YFe2C2 [I4/mmm], on the lattice of LaFe2C2
functional: PET-OMat-S (machine-learned potential)
elastic constant C44: 17.27 GPa
Poisson's ratio (Hill average): 0.285
longitudinal speed of sound in a polycrystal: 5.115 km/s
transverse speed of sound in a polycrystal: 2.804 km/s
elastic Debye temperature: 402.2 K

Al1 Co1 Nb4 W2 [No. 166]
functional: r²SCAN
density of states within about 0.2 eV of the Fermi level: 0.483 states/eV per atom
spin polarisation near the Fermi level: 10.85 %
largest spin moment on one atom: 1.689 μB